zinc-blende InP, S–vacancy defect pair (S_P–V_In), charge -2, atom: S with 3 In at 2.55 Å, part of the defect / r2SCAN ΔSCF (remark: such values missed their lab check, which had only other elements; one k-point can split like atoms by about 0.3 eV) / core-level S 2p binding-energy shift (relative to S on P's site at charge +1): -1.25 eV / initial-state part of the S 2p shift (relative to S on P's site at charge +1): -1.32 eV / final-state (screening) part of the S 2p shift (relative to S on P's site at charge +1): 0.07 eV